Simulation summary

B on Sn's site in free-standing monolayer 1T-SnS2; rev-vdW-DF2 (remark: not checked against measurements); formation energy when neutral (from α-B and α-Sn): 1.85 eV
non-crystalline In<sub>2</sub>O<sub>3</sub>, O atom (bonded to 4 In; to 3 In without the defect; 3.38 Å from the defect) at an O vacancy holding one H (charge -1; as H on metal; the missing O was bonded to 3 In; nearest metals In at 1.8 Å, In at 1.9 Å, In at 2.2 Å, In at 3.5 Å and In at 3.5 Å); r2SCAN meta-GGA (remark: not checked against measurements; a learned potential made the glass; it may ionize in a larger cell; metals trap two of the electrons, and in HSE06 such forms are almost never as stable as charge +1; without the cell's charged background, about 0.2 eV higher per unit of positive charge; with the core hole its sign may differ); initial-state O 1s binding-energy shift (relative to its element's mean in the defect-free film): -0.27 eV; initial-state O 1s binding-energy shift (relative to the same atom without the defect): -0.02 eV
non-crystalline Ga<sub>2</sub>O<sub>3</sub>, Ga atom (bonded to 4 O; 3.94 Å from the defect) at an O vacancy (charge +2; the missing O was bonded to 3 Ga; nearest metals Ga at 2.2 Å, Ga at 2.3 Å, Ga at 2.7 Å, Ga at 3.3 Å and Ga at 3.8 Å); r2SCAN meta-GGA (remark: not checked against measurements; a learned potential made the glass; without the cell's charged background, about 0.2 eV higher per unit of positive charge; with the core hole its sign may differ); initial-state Ga 1s binding-energy shift (relative to its element's mean in the defect-free film): 0.26 eV; initial-state Ga 1s binding-energy shift (relative to the same atom without the defect): 0.07 eV
the product complex of the gas-phase protolysis Ni(CH2CHCH2)Cp + HI → NiCpI + CH3CHCH2, singlet; PBE0-D3(BJ)//ωB97X-D3(BJ) (remark: not checked against measurements); enthalpy at 298 K relative to the separated reactants: -127.6 kJ/mol
β-Si<sub>3</sub>N<sub>4</sub>(0001) surface terminated with 6.0 OH nm⁻² and 6.0 NH nm⁻², reaction O-H* + SiMe2(NMe2)2 → O-SiMe2(NMe2)* + HNMe2 (SiMe2(NMe2)2 = bis(dimethylamino)dimethylsilane), 1.50 nm² surface unit cell, gas-phase pressure of 10 Pa; transition-state theory on optB88-vdW//r2SCAN+rVV10 (remark: r2SCAN+rVV10 missed its lab check on sticking probabilities; a lower path may exist; the slab has a lower form); log10 of the net rate per site in s⁻¹, ignoring competing reactions (150 °C): -0.3; log10 of the net rate per site in s⁻¹, ignoring competing reactions (250 °C): -0.8; log10 of the net rate per site in s⁻¹, ignoring competing reactions (350 °C): -1.1; log10 of the net rate per site in s⁻¹, ignoring competing reactions (450 °C): -1.3
orthorhombic antipolar Hf<sub>0.5</sub>Zr<sub>0.5</sub>O<sub>2</sub> (space group No. 61, Pbca) containing yttrium on 6.25% of its cation sites and charge-balancing oxygen vacancies on 1.56% of its O sites, film constrained in plane to the (001) net of the polar phase, biaxially strained by -3%, own lowest-energy orientation, alloy modeled by one Hf<sub>15</sub>Zr<sub>15</sub>Y<sub>2</sub>O<sub>63</sub> SQS; HSE06 on r2SCAN+rVV10 geometries (remark: not checked against measurements); energy relative to the polar Pca21 film: -81.3 meV per formula unit
the gas-phase dissociation VOBr → VBr + O; CCSD(T)//ωB97X-D3(BJ) (remark: not checked against measurements; some of this molecule's thresholds have a large triples correction); bond dissociation energy at 0 K: 6.78 eV
WAl<sub>5</sub> (10-12) in P6<sub>3</sub>22, outer planes as cut: Al2/Al2/Al2/AlW at depths of 0.0/0.5/1.0/1.5 Å; r2SCAN+rVV10//rev-vdW-DF2 (remark: not checked against measurements); surface energy (at mid-range chemical potentials): 1.94 J/m²
MgO (magnesium oxide), Sb<sub>Mg</sub> center, defect charge of +1; HSE06 (partly with r2SCAN force constants) + T-matrix (remark: not checked against measurements; the defect's scattering is probably a little low; a weak resonance can come from the cell's size); resonant phonon-scattering frequency: 4.0 THz
the aqueous equilibrium [Cr(NH3)(H2O)5]³⁺ ⇌ [Cr(NH3)(OH)(H2O)4]²⁺ + H⁺; LC-ωPBE-D3(BJ)/SMD//B3LYP-D4 with no outer waters and a literature proton hydration energy (remark: the same calculation in ωB97M-V/SMD missed its lab check; the method's mean absolute error on like measurements is 4.1 log units); pKa at 25 °C: -1.6
gaseous HfCpMe2⁻, singlet, anion of: (cyclopentadienyl)dimethylhafnium; ωB97X-D3(BJ); zero-point energy: 4.055 eV
F-doped amorphous In-Zn-O (one F_O, In:Zn = 1:3), at an O site with original bond lengths of 1.97, 1.99 and 2.06 Å (Zn–O) and 2.22 Å (In–O); HSE06 (relaxed in HSE06) (remark: a learned potential made the glass; not checked against measurements; one site in one model); reaction energy of filling the O vacancy (negative if favourable) (from ½F2, charge 0 when empty and +1 when filled, Fermi level at the conduction band minimum): -4.84 eV; reaction energy of filling the O vacancy (negative if favourable) (from ½F2, charge +2 when empty and +1 when filled, Fermi level at the conduction band minimum): -4.42 eV